When the Sr2AsCl(10-10) surface [No. 166] (7.7 Å thick film) is calculated with PBEsol, the surface energy γ is 0.76 J/m2.
We ran r2SCAN on the Rb2CuTaSe4(010) surface [No. 70] (13.8 Å thick film) and found that its surface energy γ is 0.24 J/m2.
We ran r2SCAN on the Ir2Si(010) surface [No. 62] (6.0 Å thick film) and found that its surface energy γ is 2.39 J/m2.
We ran TM on the (100) surface of NbNiAs [Pnma] (9.4 Å film) (remark: doubtful: it includes the strain energy of another functional's geometry) and found that its surface energy γ is 2.66 J/m2.